First-principles data

Compound; Symmetry; Case; Functional; Remark; Result; lab value
AgAl3; P4/mmm, No. 123; neutral interstitial C (C_i), in-plane strain: -1% biaxial, plane: (001), cell size: 32 atoms, μ_Ag at the Ag-rich limit; GGA-PBE; -; defect formation energy 1.48 eV; -
zinc-blende SiSn; -; neutral Sn-site vacancy (V_Sn), 32-site supercell; r²SCAN; doubtful: the moment doesn't fit the electron count, so bands are partly filled on this k-mesh; "net spin moment of the cell 0.667 μB; largest spin moment on one atom 0.059 μB"; -
Zr2TiSnN4Cl4; Fmm2; sheet, 2 layers; r2SCAN+D3(BJ); -; electron affinity 5.08 eV; -
Ga3Al3PAs5; P3m1; Sn substituting for As (site 5 of 5), 20% Sn; WC; doubtful; "net spin moment of the cell 0.265 μB; largest spin moment on one atom 0.080 μB"; -
(010) NiAl3 surface; C2/m, No. 12; 5.6 Å thick film; EAM (force field); -; surface energy 1.24 J/m2; -
(11-20) Ga2NP surface; P3m1, No. 156; 5.3 Å thick film; PBE+D3(BJ); -; electron affinity 4.43 eV; -
MoReSe4; C2/m, No. 12; free-standing 2D crystal, 1-layer slab; PBE+D3(BJ); -; density of states within about 0.2 eV of the Fermi level 0.415 states/eV per atom; -
(10-10) wurtzite MgTe surface; P6_3mc, No. 186; 11.9 Å thick film; HSE06@PBE; -; electron affinity 3.03 eV; -
ScAu2; I4/mmm, No. 139; -; GGA-PBEsol; -; "lattice constant a 3.504 Å; lattice constant c 8.688 Å"; a = 3.508, c = 8.725 Å (MoSi2 type)
(111) Fe surface; Fm-3m, No. 225; 5.9 Å thick film; GGA-PBE; doubtful; surface energy 2.66 J/m2; Fe (Im-3m): mean surface energy 2.17 J/m²
3R-MoS2; R3m; sheet, 5 layers; HSE06@PBE; -; computed band gap 1.30 eV; -
(010) Li2ScBiS4 surface; C2/m, No. 12; 3.8 Å thick film; GGA-PBEsol; -; ionization energy 5.70 eV; -
Co9S8; I4/mmm, No. 139; Zn substitutional on Co (Zn_Co) (7-fold site), 1 out of 18; r²SCAN; -; density of states within about 0.4 eV of the Fermi level 0.495 states/eV per atom; -
SnGeSi4; Cm, No. 8; -; PET-OMAD-S (machine-learned potential); -; "shear modulus (Hill average) 37.84 GPa; Young's modulus (Hill average) 96.69 GPa; Poisson's ratio (Hill average) 0.278; Vickers hardness (empirical estimate) 5.713 GPa; longitudinal speed of sound in a polycrystal 5.733 km/s; transverse speed of sound in a polycrystal 3.180 km/s"; -
NiZnSe2; R-3m, No. 166; -; MACE-MPA-0 (machine-learned potential); -; energy of formation -0.25 eV/atom; -
TiO2-II; Pbcn; (001) surface, 7.3 Å film; DFT-LDA; doubtful: it includes the strain energy of another functional's geometry; surface energy 1.56 J/m2; TiO2 (rutile, P42/mnm): mean surface energy 2.2 J/m² (anhydrous surface)